Simulation summary

(0001) surface of ruthenium, initially bare, with 1.3 oxygen atoms added per square nanometer, recoil ejection of RuO from the surface, kick along the outward normal to the group RuO as a whole with ligands that it shared with its neighbours, which has 9 Ru-Ru and 2 O-Ru bonds to the surface and whose Ru lies 1.09 Å below the highest atom, 0.76 nm² cell at 0 K
functional: r2SCAN meta-GGA
mean length of the Ru-Ru bonds anchoring it to the surface, before the kick: 2.71 Å
mean d_O-Ru to the surface prior to the kick: 1.99 Å
d(Ru-O) within the group, prior to the kick: 2.00 Å
net charge of the group from Bader analysis before the impulse: -0.65 e
Bader partial charge on the recoil ruthenium atom before it is kicked: 0.21 e
pre-recoil average Bader net charge of the ruthenium atoms bonded to it: 0.05 e